First-principles data

Ce2Ti2SiO9 [C2/m, no. 12] by r2SCAN+U => conduction-band effective mass along b 0.88 mₑ, electron m* at 4° relative to the c axis 33 mₑ
TlAg2RhBr6 [R-3, no. 148] by r2SCAN+rVV10 => number of electrons in occupied 6s states per Tl atom 1.9, occupied Tl 6s band center relative to the valence band maximum -4.20 eV, number of electrons in occupied 6p states per Tl atom 0.9, number of electrons in occupied 4d states per Ag atom 9.9, occupied Ag 4d band center relative to the valence band maximum -2.27 eV, number of electrons in occupied 4d states per Rh atom 7.8
LaMgCuAg [F-43m, no. 216] by r²SCAN => number of electrons in occupied 5d states per La atom 2.9, mean energy of the filled lanthanum 5d states measured from the Fermi level -1.78 eV, number of electrons in occupied 4f states per La atom 0.1, mean energy of the filled lanthanum 4f states measured from the Fermi level -1.98 eV, number of electrons in occupied 3d states per Cu atom 9.7, mean energy of the filled copper 3d states measured from the Fermi level -2.74 eV
Bi3Mn2Sb3O14 [R-3m, no. 166] by r2SCAN+U => ratio of bulk modulus to shear modulus 2.07, v_l 5.98 km s⁻¹, shear-wave speed c_s 3.24 km s⁻¹, average elastic wave velocity v_m 3.62 km s⁻¹, Debye temperature T_D 458 K, κ_L,min 1.3 W m-1 K-1